delta3-MoN, +1% uniaxial strain parallel to [0001]; GGA-PBE; average strain perpendicular to the loading direction: -0.299 %